EAM (force field) run on Ni₄Al [I4/m] finished: bulk modulus = 129 GPa
hybrid DFT (HSE06) run on Mg4La4Zn3CdIn4 [P-43m] finished: bulk modulus = 49 GPa
DFT (r2SCAN) run on RbFeF6 [R-3], on the lattice of KFeF6 finished: bulk modulus = 37 GPa
DFT (LDA) run on fcc iridium [Fm-3m] finished: bulk modulus = 407 GPa; vs measured: bulk modulus 355 GPa (fcc, 300 K)
PET-OMat-S (machine-learned potential) run on Li₄SnSiS₆ [Cm] finished: bulk modulus = 34 GPa
PET-OMat-S (machine-learned potential) run on Lu₆NiIn₂ [P-62m] finished: bulk modulus = 55 GPa
MACE-MPA-0+D3(BJ) (machine-learned potential) run on Cu₂CdIn₂Se₅ [Cm] finished: bulk modulus = 57 GPa
PET-OMat-S (machine-learned potential) run on RbZnCrF₆ [P312] finished: bulk modulus = 34 GPa
DFT-PBEsol run on Ta₃W₃Ru₂ [Immm] finished: bulk modulus = 275 GPa
PET-MAD-S 1.6 (machine-learned potential) run on Sc3IrRhGe [I4/mmm] (remark: doubtful: it relaxed to a cell whose proportions differ from the given one's by over 8%) finished: bulk modulus = 123 GPa
HSE06+D3 run on In₂S₂Se [R-3m], in the unit cell of Sb₂S₂Se finished: bulk modulus = 15 GPa
DFT-PBEsol run on Y₃Ir₃Sn [Cmcm] finished: bulk modulus = 124 GPa
MACE-MPA-0 (machine-learned potential) run on L12 HfPt3 [Pm-3m] finished: bulk modulus = 253 GPa
MACE-MPA-0 (machine-learned potential) run on Hf2GeSiO8 [P2/m] finished: bulk modulus = 209 GPa
DFT-PBEsol run on TiTaNb [P3m1] finished: bulk modulus = 167 GPa
HSE06+D3 run on GaAlS₂ [P-6m2] finished: bulk modulus = 27 GPa